DFT results

When tetragonal ordered Hg0.2Zn0.8S (#119) is calculated with r2SCAN+D4, the average electron effective mass is 0.19 m_0.
When LiRuCl6 (R-3) is calculated with HSE06 (remark: not the ground state; doubtful), the average electron effective mass is 1.18 m_0.
We ran HSE06 on orthorhombic BaMgN12 (barium magnesium nitride) (#22) and found that its average electron effective mass is 0.73 m_0.
We ran r²SCAN on triclinic Na1 O4 Se1 (#2) and found that its average electron effective mass is 1.00 m_0.
We ran LDA on orthorhombic Ge2 Hf1 O8 Sn1 (#65) and found that its average electron effective mass is 0.29 m_0.
When As2OS2 (P1) is calculated with r2SCAN+D4, the average electron effective mass is 0.32 m_0.
We ran HSEsol on Tl2Ga2AlN5 (R3m) and found that its average electron effective mass is 0.08 m_0.
When rhombohedral Sc2InYN4 (scandium indium yttrium nitride) (#166) is calculated with r²SCAN, the average electron effective mass is 0.42 m_0.
When tetragonal BaBe2P2 (barium beryllium phosphide) (#139) is calculated with SCAN, the average electron effective mass is 0.52 m_0.
When RbKNaAs (F-43m) is calculated with HSE06, the average electron effective mass is 0.12 m_0.
We ran PBEsol on monoclinic As2 Ge1 Mg1 O8 (#12) and found that its average electron effective mass is 0.37 m_0.
We ran PBEsol on OsRuP4 (P2/m) and found that its average electron effective mass is 0.78 m_0.
We ran vdW-DF3-opt2 on tetragonal Al2 N1 P1 (#115) and found that its average electron effective mass is 0.34 m_0.
We ran BLYP+D3(BJ) on Cs2Na2HgSb2 (R-3m) and found that its average electron effective mass is 0.31 m_0.
We ran HSE06 on trigonal Bi5 Ga4 In2 P1 (#156) (remark: doubtful: the gap is so narrow that the bands may be inverted) and found that its average electron effective mass is 0.16 m_0.
We ran optB86b-vdW on tetragonal Cu4 O4 S1 Se3 Y4 (#99) and found that its average electron effective mass is 0.27 m_0.